First-principles data

Al2 Pt3 Ti3 (space group R-3m)
functional: r²SCAN
ρ_calc: 10.41 g/cm^3
energy relative to the most stable decomposition products: 102 meV/atom
crystal binding energy relative to isolated atoms: 5.68 eV/atom
total DOS at the Fermi energy: 0.59 per eV per atom